zinc telluride (F4̄3m), complex of an Al substitutional on Zn and a N substitutional on Te (Al(Zn)–N(Te)), charge 0, C3v symmetry by RPBE at r2SCAN's lattice (remark: further local modes may be missing) -> Al–N bond length at the defect (64-site supercell, single k-point) 1.882 Å